Computed values

## Si(111) surface with each topmost Si atom bonded to one H atom, etch step (*Si)Si(OH)3 + HF(g) → *SiH + SiF(OH)3(g) (HF breaking the last Si-Si back bond), periodic slab with a lateral area of 1.15 nm²
r2SCAN+rVV10 results
remark: its k-points omit Γ, so the gap may be too wide
position of the slab's lowest empty electronic level after the step and loss of any gaseous product (vacuum level set to zero): -3.62 eV